Calculations on Ti5CuAl4 in P4/mmm with r²SCAN yield a lattice parameter a of 2.809 Å and a lattice parameter c of 19.82 Å.